Simulation summary

crystal	case	method	remark	XPS chemical shift of Ru 3d5/2 from the substrate component [eV]
bare, unpassivated (110) RuAl	surface Ru atom (bonded to 6 Al and 4 Ru, and to Cl of the adsorbate; 0.1 Å above the adsorbate-free surface's top heavy atom; one of 4 alike) beside intact adsorbed Si2Cl6, at a coverage of 1.00/nm²	PBEsol ΔSCF on r2SCAN+rVV10 geometries	its lab check passed, but had no case like this; at best metastable, as a reacted form is lower	0.03